We ran r²SCAN+rVV10 on tetragonal Cu2CrTe4 (I-42m, no. 121) (remark: metallic, and in good metals electrons carry most of the heat) and found that its bulk/shear modulus ratio is 2.15, its longitudinal sound velocity is 2.62 km/s, its shear wave velocity is 1.40 km/s, its average sound speed v_avg is 1.57 km/s, its Debye temperature θ_D is 157 K and its amorphous limit of the lattice thermal conductivity is 0.34 W/m-K.
We ran r²SCAN on tetragonal CaRh2IrC (P4/mmm, no. 123) (remark: metallic, and in good metals electrons carry most of the heat) and found that its bulk/shear modulus ratio is 2.28, its longitudinal sound velocity is 5.48 km/s, its shear wave velocity is 2.88 km/s, its average sound speed v_avg is 3.22 km/s, its Debye temperature θ_D is 396 K and its amorphous limit of the lattice thermal conductivity is 1.1 W/m-K.
We ran r²SCAN on orthorhombic CaIr2Ga3 (Cmcm, no. 63) (remark: metallic, and in good metals electrons carry most of the heat) and found that its bulk/shear modulus ratio is 2.25, its longitudinal sound velocity is 4.15 km/s, its shear wave velocity is 2.19 km/s, its average sound speed v_avg is 2.45 km/s, its Debye temperature θ_D is 279 K and its amorphous limit of the lattice thermal conductivity is 0.70 W/m-K.
We ran r²SCAN on monoclinic Ca2HfTiO6 (P21/c, no. 14) and found that its bulk/shear modulus ratio is 1.72, its longitudinal sound velocity is 7.54 km/s, its shear wave velocity is 4.32 km/s, its average sound speed v_avg is 4.80 km/s, its Debye temperature θ_D is 625 K and its amorphous limit of the lattice thermal conductivity is 1.7 W/m-K.
We ran r²SCAN on rhombohedral Hf2ZrMn9 (R-3m, no. 166) (remark: metallic, and in good metals electrons carry most of the heat) and found that its bulk/shear modulus ratio is 1.08, its longitudinal sound velocity is 4.64 km/s, its shear wave velocity is 2.99 km/s, its average sound speed v_avg is 3.28 km/s, its Debye temperature θ_D is 391 K and its amorphous limit of the lattice thermal conductivity is 0.95 W/m-K.
When HfNi2Si2 (P4/nmm) is calculated with r²SCAN (remark: metallic, and in good metals electrons carry most of the heat), the bulk/shear modulus ratio is 2.72, the longitudinal sound velocity is 5.71 km/s, the shear wave velocity is 2.84 km/s, the average sound speed v_avg is 3.18 km/s, the Debye temperature θ_D is 400 K and the amorphous limit of the lattice thermal conductivity is 1.1 W/m-K.
We ran r²SCAN on hexagonal HfRhGa (P-62m, no. 189) (remark: metallic, and in good metals electrons carry most of the heat) and found that its bulk/shear modulus ratio is 3.52, its longitudinal sound velocity is 4.36 km/s, its shear wave velocity is 1.98 km/s, its average sound speed v_avg is 2.23 km/s, its Debye temperature θ_D is 261 K and its amorphous limit of the lattice thermal conductivity is 0.71 W/m-K.
When tetragonal TiTaSb (I4/mmm, no. 139) is calculated with r²SCAN (remark: metallic, and in good metals electrons carry most of the heat), the bulk/shear modulus ratio is 2.72, the longitudinal sound velocity is 4.24 km/s, the shear wave velocity is 2.10 km/s, the average sound speed v_avg is 2.36 km/s, the Debye temperature θ_D is 261 K and the amorphous limit of the lattice thermal conductivity is 0.65 W/m-K.